{"compound": "AlHf₂B₆", "system": "(101̄0) surface slab, film thickness ca. 9 Å, Miller–Bravais indices {11-20} in the underlying hexagonal lattice", "method": "HSEsol+SOC", "electron work function [eV]": 4.42}
{"compound": "Sc3Se", "space_group": "I-4", "system": "(100) surface, 11.0 Å film", "method": "PBEsol", "electron work function [eV]": 3.00}